{"formula": "amorphous oxide of In and Ga in the atomic ratio 1:5", "case": "O atom (bonded to 2 In and 1 Ga; 2.51 Å from the defect) at interstitial H (charge +1; as a hydroxyl; nearest metals Ga at 2.3 Å, Ga at 2.5 Å, Ga at 2.6 Å, Ga at 2.7 Å and Ga at 2.9 Å)", "xc": "r2SCAN meta-GGA", "remark": "such values missed their lab check; a learned potential made the glass", "C_Q(¹⁷O) [MHz]": 5.09, "quadrupole asymmetry parameter η": 0.57}
{"formula": "amorphous oxide of In and Zn in the atomic ratio 1:2", "case": "O atom (bonded to 2 In and 2 Zn; to 3 In and 1 Zn without the defect; 2.52 Å from the defect) at interstitial H (charge +1; as a hydroxyl; nearest metals Zn at 2.3 Å, Zn at 2.4 Å, In at 2.5 Å, Zn at 2.5 Å and Zn at 2.6 Å)", "xc": "LAK on r2SCAN geometries", "remark": "such values missed their lab check; a learned potential made the glass", "C_Q(¹⁷O) [MHz]": -1.07}
{"formula": "wurtzite GaN", "sg": "P63mc", "case": "P on N's site next to interstitial F, net spin 0 μB at charge +1 and 1 μB at charge 0", "xc": "r2SCAN + one-dimensional multiphonon theory with HSE06 coupling", "remark": "one charge is never the lowest (negative U); one vibration describes it poorly; other routes probably dominate; such values missed their lab check badly, and real capture can be far faster", "direct MPE electron capture cross section at 300 K (initial charge +1) [cm²]": 3.3e-17}
{"formula": "an extra Co atom in amorphous SiO2 of low density", "case": "Fermi level at mid-gap", "xc": "HSE06 on r2SCAN geometries", "remark": "not checked against measurements; the glass is a bond-switching model; a higher charge may be more stable", "energetically favoured charge state [e]": 1}
{"formula": "β-Si3N4(0001) with 6.0 NH2 and 6.0 NH per nm²", "case": "etch step (*N)2(*NH)SiBr + HF(g) → (*N)2(*NH)SiF + HBr(g) (HF replacing Br), 1.50 nm² cell", "xc": "HSE06-D3(BJ)//r2SCAN+rVV10 with a ωB97M-V cluster correction", "remark": "not checked against measurements", "reactant adsorption energy (negative if bound) [eV]": -0.77}
{"formula": "H2* on Cl-precovered Al-terminated γ-TiAl(110) (11.0 Cl per nm²)", "case": "lateral cell area: 1.37 nm²", "xc": "rev-vdW-DF2", "remark": "the surface itself rearranges; the layer rearranges into a lower form than its reference; may include a further rebuilding of the surface; the layer is metastable", "adsorbate net charge from Bader charge analysis [e]": 0.00, "adsorption-induced work function change [eV]": 0.00, "highest harmonic wavenumber of the adsorbate [cm-1]": 4285}
{"formula": "reaction Ni(CH2CHCH2)(Cp)* → Ni(cyclo[CCHCHCHCH])(CH2CHCH2)* + H* on Al/Ni-terminated NiAl(110) precovered with 5.3 CH3 per nm²", "case": "lateral cell area: 0.94 nm²", "xc": "optB88-vdW//rev-vdW-DF2", "remark": "the same calculation in rev-vdW-DF2 missed its lab check on clean surfaces' barriers", "activation energy (Ea) relative to the adsorbed reactant state [eV]": 1.08, "ETS relative to the gas-phase reactant [eV]": 0.22, "difference in gas-referenced transition-state energy between the covered and clean surfaces (covered − clean) [eV]": 0.02}
{"formula": "MFM capacitor at V = 0 (film: Pca21 Hf0.5Zr0.5O2 (001), both electrodes: W (110))", "case": "8 cation planes, ordered alloy film, bcc W strained in-plane to the film, monodomain with abrupt interfaces, P from cubic fluorite, top electrode's first atomic layer swapped entirely for Ru", "xc": "RPBE on r2SCAN+rVV10 geometries", "remark": "not checked against measurements; an electrode reconstructed", "shift in the average of the top and bottom electron barriers on switching the polarization from down to up [eV]": 0.05, "Eup − E_down per unit area [J m⁻²]": -0.38}
{"formula": "the aqueous cleavage of the Si-O bond of Si(OH)3-OH by water", "case": "no further explicit waters, etchant at 1 mol/L, associative path", "xc": "ωB97M-V/SMD//B3LYP-D4", "remark": "this method missed its lab check; the change with temperature is unreliable", "Gibbs energy of activation at 80 °C taken as the largest increase from the reactants or any preceding minimum [kJ mol⁻¹]": 145.7, "log10 of the Eyring rate constant per bond (s⁻¹) in pure water at 80 °C": -8.7, "Gibbs energy of activation at 160 °C taken as the largest increase from the reactants or any preceding minimum [kJ mol⁻¹]": 154.5, "log10 of the Eyring rate constant per bond (s⁻¹) in pure water at 160 °C": -5.7}
{"formula": "H-terminated 4H-SiC(000-1) with one H bonded to every topmost C", "case": "recoil ejection of Si from the surface, Si atom 1.70 Å below the topmost atom, with 4 Si-C bonds to the surface, 17.81 eV recoil along the outward surface normal, 0.98 nm² cell, 0 K, single trajectory", "xc": "r2SCAN molecular dynamics", "restoring force on Si at 4.98 fs [eV/Å]": 6.61, "restoring force on Si at 10.49 fs [eV/Å]": 3.92, "restoring force on Si at 15.54 fs [eV/Å]": 4.13, "restoring force on Si at 22.23 fs [eV/Å]": 6.08, "restoring force on Si at 30.23 fs [eV/Å]": 4.97, "restoring force on Si at 39.55 fs [eV/Å]": 4.19}
{"formula": "pristine Ru(0001) slab", "case": "band of the C-C stretch of CH3 bonded to C (mixed with the symmetric N-C stretch of CH bonded to two C and N; Ru-N stretch of N bonded to two C and Ru; the 4th highest in wavenumber of 4 such; one mode per cell) at the reacting site after the step SiH3(NiPr2) → SiH3* + NiPr2*, A_cell = 1.0 nm²", "xc": "GGA-PBEsol", "remark": "the product may have lower forms", "mean bond distance of the stretching bonds [Å]": 1.525}
{"formula": "In-Ga-Zn oxide (amorphous, 1:3:2 metal atomic ratio)", "case": "hydroxyl's H at interstitial H (charge +1)", "xc": "HSE06 on r2SCAN geometries", "remark": "such values missed their lab check, which had only other elements; a learned potential made the glass; some sites include a lasting rearrangement of the glass", "magnitude of the ²H NQCC C_Q, 35-site average [MHz]": 0.243, "min abs(C_Q) for ²H over 35 sites [MHz]": 0.163, "max. absolute ²H QCC (C_Q, 35 sites) [MHz]": 0.300, "1σ variation over 35 sites in the unsigned ²H NMR quadrupolar coupling C_Q [MHz]": 0.041, "²H NQCC magnitude abs(C_Q), averaged over the 3 sites where its O is bonded to 2 Ga [MHz]": 0.226, "absolute ²H quadrupole coupling constant C_Q, averaged over the 5 sites where the attached O is coordinated by 1 Ga and 1 Zn [MHz]": 0.258}
{"formula": "dissociation of SiCl4* into SiCl3* and Cl* on the Si-terminated (112) surface of tetragonal MoSi2 precovered with 16.9 Si/nm²", "case": "lateral cell area: 1.24 nm²", "xc": "harmonic transition-state theory on rev-vdW-DF2", "remark": "this method missed its lab check on clean surfaces' barriers; the layer has a lower arrangement that the search missed; the surface itself rearranges; counts from the reactant's rearranged layer; DFT didn't follow the whole path; may be too fast, as any rise to the separated fragments isn't counted", "log10 of the reactive sticking coefficient at 300 °C": -3.2}
{"formula": "gas-phase reaction Al(CH3)2Cl + CH3SH → Al(CH3S)(CH3)Cl + CH4", "xc": "ωB97M-V//ωB97X-D3(BJ)", "H(products) − H(reactants) at 298 K [kJ mol⁻¹]": -102.3, "Gibbs free energy change for the reaction at 100 °C and 1 bar [kJ mol⁻¹]": -90.4, "Gibbs free energy change for the reaction at 200 °C and 1 bar [kJ mol⁻¹]": -86.9, "Gibbs free energy change for the reaction at 300 °C and 1 bar [kJ mol⁻¹]": -83.1, "Gibbs free energy change for the reaction at 400 °C and 1 bar [kJ mol⁻¹]": -79.3}
{"formula": "rutile-phase GeO2 (space group P42/mnm) with 2.08% of the Ge atoms replaced by Ti (7.5×10²⁰ cm⁻³)", "case": "neutral dopants on a regular lattice, r2SCAN cell of the dopant-free crystal, SOC off", "xc": "TASK on r2SCAN geometries", "remark": "not checked against measurements", "calculated mean energy of the Ti d level in the gap (above the valence band edge) [eV]": 3.13, "calculated bottom of the Ti d level in the gap (above the valence band edge) [eV]": 3.13, "calculated top of the Ti d level in the gap (above the valence band edge) [eV]": 3.14, "filling of the Ti d level in the gap [%]": 0.0, "share on Ti of the Ti d level in the gap [%]": 87}
{"formula": "abstraction reaction SiH(CH3)3 + Cl → Si(CH3)3 + HCl in the gas phase", "xc": "CCSD(T)//ωB97X-D3(BJ)", "remark": "the same calculation in ωB97M-V missed its lab check on activation energies; the saddle lies below the separated products", "enthalpy barrier at 298 K with respect to the free reactants on the doublet potential energy surface [kJ mol⁻¹]": -50.0}
{"formula": "(111)Si/SiO2 structure", "case": "Si atom (bonded to 4 O at 1.60 to 1.63 Å; 3.7 Å from the defect's centre; 1.7 Å into the amorphous SiO2 from the interface) at interstitial H (charge 0; spin moment 1 μB; 2.0 Å into the amorphous SiO2 from the interface) in a stack", "xc": "r2SCAN ΔSCF on HSE06 geometries", "remark": "atoms' shifts narrowly missed their lab check; one small model of the interface; the mean of any spin-split line; a bond of the stack has broken; the frozen core made Si's shifts 12% too large in test molecules; includes this model's interface dipole", "Si 2p core-level shift relative to the mean binding energy inside defect-free Si [eV]": 3.43}
{"formula": "alpha-quartz SiO2", "sg": "P3221", "case": "S on O's site next to interstitial Li, net spin 0 μB at charge +1 and 1 μB at charge 0", "xc": "r2SCAN + one-dimensional multiphonon theory with HSE06 coupling", "remark": "a lower electronic state was found; one charge is never the lowest (negative U); the pair isn't bound at some charges; one vibration describes it poorly; other routes probably dominate; such values missed their lab check badly, and real capture can be far faster", "direct multiphonon hole capture cross-section at 300 K, charge state 0 [cm²]": 5.5e-22}
{"formula": "solid Pd(C10H5F7NO)2 (C10H5F7NO has SMILES [O-]C(=Cc1ccccn1)C(F)(F)C(F)(F)C(F)(F)F)", "case": "molecular crystal in the P21/c structure, primitive cell of 2 formula units", "xc": "PBE0-D4//rev-vdW-DF2", "remark": "the same calculation in rev-vdW-DF2 missed its lab check on differences between like compounds; melting and decomposition are ignored; this method overstates metal-organics' vapor pressures, on average over tenfold; a very soft mode may overstate the entropy and pressure", "vapour pressure at 25 °C expressed as log₁₀(p/Pa)": -6.8, "vapour pressure at 175 °C expressed as log₁₀(p/Pa)": 1.7, "vapour pressure at 225 °C expressed as log₁₀(p/Pa)": 3.4, "vapour pressure at 275 °C expressed as log₁₀(p/Pa)": 4.8, "temperature at which the vapour pressure of the solid reaches 1 Torr [K]": 459}
{"formula": "amorphous oxide of Ga and Zn in the atomic ratio 2:1", "case": "O atom (bonded to 3 Ga; 3.32 Å from the defect) at an O vacancy (charge 0; the missing O was bonded to 2 Ga and 2 Zn; nearest metals Zn at 1.6 Å, Zn at 1.6 Å, Ga at 1.9 Å, Ga at 2.5 Å and Ga at 3.5 Å)", "xc": "LAK on r2SCAN geometries", "remark": "such values missed their lab check; a learned potential made the glass", "C_Q(¹⁷O) [MHz]": 3.76}
{"formula": "hydroxylated hexagonal La2O3(0001) surface with 10.0 OH/nm²", "case": "reaction OH* + MeOH → OMe* + H2O (surface group's replacement), lateral cell area of 1.20 nm²", "xc": "rev-vdW-DF2//r2SCAN+rVV10", "remark": "not checked against measurements", "adsorption energy before reaction (negative if bound) [eV]": -0.95, "energy of reaction between isolated reactants and isolated products [eV]": -0.08, "energy change from separated reactants to products still adsorbed on the surface [eV]": -0.43, "E_des (product) [eV]": 0.34}
{"formula": "Ti5Si3", "sg": "P63/mcm", "case": "Ga migration by the interstitial mechanism", "xc": "r2SCAN meta-GGA", "μ(Ga) at the transition state [μB]": 0, "defect relaxation volume in the saddle-point configuration [Å^3]": 17.7, "shortest Ga-Ti interatomic distance at the saddle point [Å]": 2.31, "shortest Ga-Si interatomic distance at the saddle point [Å]": 2.90}
{"formula": "In-Ga-Zn oxide (amorphous, 2:1:1 metal atomic ratio)", "case": "In atom (bonded to 5 O and 1 H; to 6 O without the defect; 1.93 Å from the defect) at an O vacancy holding two H (charge 0; as two H on metals; the missing O was bonded to 3 In; nearest metals In at 1.9 Å, In at 2.1 Å, In at 2.3 Å, In at 3.1 Å and Ga at 3.4 Å)", "xc": "r2SCAN meta-GGA", "remark": "not checked against measurements; a learned potential made the glass; with the core hole its sign may differ", "In 1s BE shift (initial state only) vs. mean In BE of the defect-free film [eV]": -0.12, "initial-state In 1s core-level binding energy shift relative to the same atom in the defect-free structure [eV]": 0.61}
{"formula": "a-InGaZnO4 (cooling rate 3 K/ps)", "case": "O atom (bonded to 2 Ga and 1 Zn; 2.28 Å from the defect) at an O vacancy with one H 2.4 Å away (charge -1; as H on metal; the missing O was bonded to 2 Ga and 1 Zn; the metals nearest to the vacant site are Zn at 1.4 Å, Ga at 1.4 Å, Ga at 2.0 Å, Zn at 3.4 Å and Zn at 3.7 Å)", "xc": "HSE06 on r2SCAN geometries", "remark": "such values missed their lab check; a learned potential made the glass; it may ionize in a larger cell; metals trap two of the electrons, and in HSE06 such forms are almost never as stable as charge +1", "C_Q(¹⁷O) [MHz]": -6.55}
{"formula": "isolated Na adatom on Pt(111)", "xc": "RPBE", "remark": "the same calculation in r2SCAN+rVV10 missed its lab check on metal adatoms", "adatom binding energy relative to the free atom (negative = bound) [eV]": -2.638}
{"formula": "monoclinic ZrO2", "sg": "P21/c", "case": "C on O's site next to Mg on Zr's site, charge 0, spin 1, on the O site with 3 Zr at a mean 2.09 Å, about C1 symmetry, nucleus: Zr with 6 O at 2.04 to 2.32 Å and 1 C at 2.52 Å, 2.52 Å from the atom with the most spin", "xc": "DD-PBE0 on HSE06 geometries", "N↑ − N↓ in the atom's Voronoi cell [electrons]": 0.096}
{"formula": "substitutional Cl at the O site in a-InGaZnO with In:Ga:Zn = 5:1:3", "case": "site-averaged", "xc": "HSE06 hybrid DFT", "remark": "a learned potential made the glass; not checked against measurements; the sites that gave a value needn't be typical", "energy of reaction of ½Cl2 with the oxygen vacancy of charge +2 to give a filled site of charge +1 (Fermi level at the bottom of the conduction band, negative if energetically favourable) [eV]": -1.04}
{"formula": "hafnon (HfSiO4)", "case": "La atom occupying a Hf lattice site, charge +1, spin 1, about C1 symmetry, nucleus: O with 1 Si at 1.65 Å and 1 Hf at 2.09 Å, with the most spin, mean of 2 alike", "xc": "HSE06 hybrid DFT", "remark": "the defect's images may have set the spin's place", "p-projected spin magnetization within the atom's PAW sphere [electrons]": 0.480}
{"formula": "aqueous cleavage of the Si-Si bond of SiF3-SiH2CH3 (a cluster model of carbon-doped silicon) by HF", "case": "plus 3 explicit H2O, etchant conc. 1 M, proceeding associatively", "xc": "PBE0-D3(BJ)/SMD//B3LYP-D4", "remark": "this method missed its lab check", "Gibbs energy of activation at 25 °C taken as the largest increase from the reactants or any preceding minimum [kJ mol⁻¹]": 122.9, "log10 of the reaction rate per bond in 1/s from the Eyring equation at 25 °C with 1 M etchant": -8.7}
{"formula": "adlayer of vtms on Al/Cu-terminated θ-CuAl2(101)", "case": "1.88 nm² cell, vtms: vinyltrimethylsilane, SiC5H12", "xc": "rev-vdW-DF2", "remark": "not checked against measurements; the surface itself rearranges; a forced packing, past saturation", "integral adsorption energy per adsorbate at 3.7 nm⁻² (negative if bound) [eV]": -0.35, "integral adsorption energy per adsorbate at 4.3 nm⁻² (negative if bound) [eV]": 0.08}
{"formula": "V_Al near the Al2O3/Al0.25Ga0.75N(0001) interface", "case": "3.4 Å into the Al0.25Ga0.75N from interface 1, the Ga face, (0001), of Al0.25Ga0.75N against Al2O3, at a site bonded to 4 N, Fermi level at the VBM of Al0.25Ga0.75N, against fcc Al", "xc": "HISS", "remark": "one site in one model; a broken-symmetry spin state; a hybrid's energy for a metal is a doubtful reference; not checked against measurements", "E_form(q = +1) [eV]": 8.27}
{"formula": "the aqueous cleavage of the Si-H bond of Si(SiH3)2F-H (a cluster model of silicon) by water (helped by H3PO4)", "case": "3 further explicit waters, etchant at 1 mol/L, associative path", "xc": "r2SCAN-D4/SMD//B3LYP-D4", "remark": "this method missed its lab check", "ΔG of the reactant complex vs. separated reactants (25 °C) [kJ mol⁻¹]": 13.8, "Gibbs free energy of the first transition state (Si-O bond formation) relative to the separated reactants at 25 °C [kJ mol⁻¹]": 80.3, "Gibbs energy change from the separated reactants to the first intermediate (adduct) at 25 °C [kJ mol⁻¹]": 55.8, "G_rel of intermediate 2 (adduct, 25 °C, reference: reactants at infinite separation) [kJ mol⁻¹]": 57.6, "Gibbs energy of the third transition state relative to the separated reactants, Si-H breaks and H transfer, 25 °C [kJ mol⁻¹]": 63.3, "free energy of the product complex with respect to the isolated reactants at 25 °C [kJ mol⁻¹]": -51.6}